[r2SCAN] Mg3NbN3 (Cmcm): mean atomic volume = 13.1 Å³/atom
[r2SCAN+rVV10] C4Ge3Si5Sn2 (R3m): a-axis length = 3.196 angstrom, lattice constant c = 78.48 angstrom, ρ_calc = 4.620 g/cm³, average nearest-neighbor distance ⟨d_NN⟩ = 2.099 angstrom, shortest Si–neighbor distance in the first coordination shell = 1.799 angstrom, first-shell Si bond distance (max.) = 2.481 angstrom
[LDA] Co7In (Fm-3m): magnetic moment = 1.31 Bohr magnetons per atom
[r2SCAN] Sr2CdGeN (P21/m), on the lattice of Sr2ZnGeN: θ_D from the mean sound velocity = 268.2 K
[LDA] BrClH4Hg2N2 (Pmm2): calculated minimum direct band gap = 2.389 eV
[PBEsol] MgMn2B2 (I4/mmm): formation energy = -0.15 eV/atom
[PBEsol] Cl2Ni, two-dimensional crystal: largest local magnetic moment (spin contribution) = 1.446 μB
[RPA@r2SCAN] Br3K2Tl (Immm) (remark: doubtful: it includes the strain energy of another functional's geometry): formation energy = -1.73 eV/atom